First-principles data

[rev-vdW-DF2] bare (110) surface of RuAl, ordered monolayer of the carboxylic acid C12H24O2 (R-COOH → RCOO* + ½ H2, R = undecyl) (remark: this kind of calculation missed its lab check; r2SCAN+rVV10's magnetism here may be an artefact): packing density with the lowest energy per molecule (out of 3.19, 3.99 and 5.32) = 5.32 molecules/nm²